compound  space group  case  method  remark  result  observed
rhombohedral lanthanum cobalt boride LaCo$_{12}$B$_6$  R$\bar{3}$m  -  SCAN+rVV10  -  N(E) within ~0.4 eV of E$_F$ 0.649 states/eV per atom; DOS spin polarization near E$_F$ -30.86 %; largest single-site spin moment (m$_{max}$) 1.257 Bohr magnetons  ordered moment = 0.84 μB (for Co, 2 K, 18h site, conical structure, neutron diffraction)
rhombohedral zirconium tungsten titanium carbide Zr$_2$WTi$_2$C$_5$  R$\bar{3}$m  under 16 GPa pressure  HSE12s  -  N(E) within ~0.4 eV of E$_F$ 0.164 states/eV per atom  -
monoclinic Y-Ni-Al-Tl compound Y$_2$Ni$_6$AlTl$_3$  C2/m  under biaxial strain of +3% in the (100) plane, other dimensions fixed  r2SCAN  -  N(E) within ~0.4 eV of E$_F$ 0.868 states/eV per atom; strain energy 19.61 meV/atom; mean biaxial stress (tension positive) 5.744 GPa  -
monoclinic magnesium tantalum oxide Mg$_2$TaO$_3$  C2/m  -  vdW-DF-C09  doubtful: a missing or small moment may come from starting with too little spin, or none  N(E) within ~0.4 eV of E$_F$ 0.309 states/eV per atom  -
hexagonal Nb$_3$ZrSi$_2$Sn$_2$  P$\bar{6}$m2  -  HSE06  doubtful  N(E) within ~0.4 eV of E$_F$ 0.399 states/eV per atom  -
trigonal Nb$_2$Sn$_3$SSe$_9$  P3m1  under biaxial strain of +4.5% in the (0001) plane, other dimensions fixed  LDA  -  N(E) within ~0.4 eV of E$_F$ 0.393 states/eV per atom  -
trigonal In$_4$Al$_2$N$_3$As$_3$  P3m1  under 1.5 GPa pressure  PBEsol  -  N(E) within ~0.4 eV of E$_F$ 0.136 states/eV per atom  -
LuAu3As2  C2/m  at 10 GPa  PBEsol  -  N(E) within ~0.4 eV of E$_F$ 0.230 states/eV per atom  -
InBi  P2/m  P2/m order with 50% unlike pairs  LDA  -  N(E) within ~0.4 eV of E$_F$ 0.480 states/eV per atom  -
Nb4O5  P42/nmc  -2.4% biaxial strain in the (110) plane, other dimensions held  r2SCAN  -  N(E) within ~0.4 eV of E$_F$ 0.260 states/eV per atom; strain energy 26.99 meV/atom; mean biaxial stress (tension positive) -15.54 GPa  -
orthorhombic vanadium titanium rhenium sulfide V$_2$TiReS$_8$  Pmm2  57% unlike-species pairs, Pmm2 ordering  HSE06+D3(BJ)  -  N(E) within ~0.4 eV of E$_F$ 0.088 states/eV per atom; DOS spin polarization near E$_F$ 45.56 %; largest single-site spin moment (m$_{max}$) 1.001 Bohr magnetons  -
Mn2B  Fddd  +3% biaxial strain in the (100) plane, other dimensions held  PBEsol  -  N(E) within ~0.4 eV of E$_F$ 1.109 states/eV per atom; strain energy 36.45 meV/atom; mean biaxial stress (tension positive) 21.25 GPa  -
monoclinic Ti-Ni-Al compound TiNiAl$_6$  C2  -  LDA  -  N(E) within ~0.4 eV of E$_F$ 0.418 states/eV per atom  -
trigonal Ba$_2$SrAl$_2$SnO$_9$  P$\bar{3}$m1  -  optB88-vdW  -  N(E) within ~0.4 eV of E$_F$ 0.714 states/eV per atom  -
Y5S7  C2/m  -  r2SCAN  -  N(E) within ~0.4 eV of E$_F$ 0.166 states/eV per atom  -
orthorhombic Mn-Al compound Mn$_3$Al$_5$  Cmmm  biaxial ε$_∥$ = +1.5%, (001) plane  MS-PBEl  -  N(E) within ~0.4 eV of E$_F$ 0.424 states/eV per atom; largest single-site spin moment (m$_{max}$) 2.822 Bohr magnetons  -
La3TiSb5  P63/mcm  -  LAK  doubtful  N(E) within ~0.4 eV of E$_F$ 0.368 states/eV per atom  -
trigonal Hf$_3$ZrSe$_7$Te  P3m1  -  r2SCAN+rVV10  -  N(E) within ~0.4 eV of E$_F$ 0.160 states/eV per atom  -
tetragonal U-Pd-Bi compound UPdBi$_2$  P4/nmm  -  PBEsol  -  N(E) within ~0.4 eV of E$_F$ 1.907 states/eV per atom; largest single-site spin moment (m$_{max}$) 2.059 Bohr magnetons  -
monoclinic HfZr$_2$PdNi$_3$Sb$_4$  Pm  biaxial ε$_∥$ = +1.6%, (001) plane  HSE06  -  N(E) within ~0.4 eV of E$_F$ 0.312 states/eV per atom  -
tetragonal Re-Ni-Al compound ReNi$_5$Al  P4/mmm  -  HSE06  -  N(E) within ~0.4 eV of E$_F$ 0.643 states/eV per atom; G$_H$ 43.94 GPa; polycrystalline Young's modulus (Hill) 121.8 GPa; maximum zone-centre vibrational frequency of the computational cell 389.6 cm⁻¹; Hill-averaged Poisson ratio 0.386; aggregate compressional wave velocity V$_P$ 4.900 km/s  -
tetragonal LaMnNP  P4/nmm  FM spin arrangement  LDA  -  N(E) within ~0.4 eV of E$_F$ 0.555 states/eV per atom; DOS spin polarization near E$_F$ -4.63 %; largest single-site spin moment (m$_{max}$) 1.188 Bohr magnetons  -
rhombohedral Ti-Sn compound Ti$_7$Sn$_4$  R$\bar{3}$m  -  HSE06  -  N(E) within ~0.4 eV of E$_F$ 0.633 states/eV per atom  -
orthorhombic niobium ruthenium iridium oxide Nb$_2$RuIrO$_8$  Imm2  biaxial ε$_∥$ = +1%, (001) plane  TM  -  N(E) within ~0.4 eV of E$_F$ 0.223 states/eV per atom; DOS spin polarization near E$_F$ -30.62 %; largest single-site spin moment (m$_{max}$) 0.650 Bohr magnetons; strain energy 2.390 meV/atom; mean biaxial stress (tension positive) 3.692 GPa  -
orthorhombic V$_2$SSe$_3$  Pmm2  -  vdW-DF-C09  -  N(E) within ~0.4 eV of E$_F$ 0.479 states/eV per atom; DOS spin polarization near E$_F$ -23.02 %; largest single-site spin moment (m$_{max}$) 0.963 Bohr magnetons  -
monoclinic TiSn$_3$SSe$_7$  Pm  biaxial ε$_∥$ = -2.4%, (001) plane  r2SCAN+rVV10  -  N(E) within ~0.4 eV of E$_F$ 0.233 states/eV per atom; strain energy 11.75 meV/atom; mean biaxial stress (tension positive) -3.306 GPa  -
trigonal zirconium vanadium nitride ZrVN$_2$  P3m1  biaxial ε$_∥$ = +1%, (0001) plane  LDA  -  N(E) within ~0.4 eV of E$_F$ 0.622 states/eV per atom  -
trigonal Ge$_8$SiC$_7$  P3m1  biaxial ε$_∥$ = +1.6%, (0001) plane  LDA  -  N(E) within ~0.4 eV of E$_F$ 0.239 states/eV per atom  -
tetragonal yttrium barium silver oxide YBa$_2$Ag$_3$O$_6$  P4/mmm  under 16 GPa pressure  optB88-vdW  -  N(E) within ~0.4 eV of E$_F$ 0.099 states/eV per atom  -
orthorhombic Rh-Pb compound RhPb$_2$  Fddd  -  r2SCAN  -  N(E) within ~0.4 eV of E$_F$ 0.563 states/eV per atom  -
HfZr2Pt2NiAl3  Imm2  -  HSE06  -  N(E) within ~0.4 eV of E$_F$ 0.314 states/eV per atom  -
Mn3Pt4Ni  Cmmm  +3.6% uniaxial strain along [100]  PBEsol  -  N(E) within ~0.4 eV of E$_F$ 0.886 states/eV per atom; largest single-site spin moment (m$_{max}$) 3.507 Bohr magnetons; tension-positive uniaxial stress 7.174 GPa  -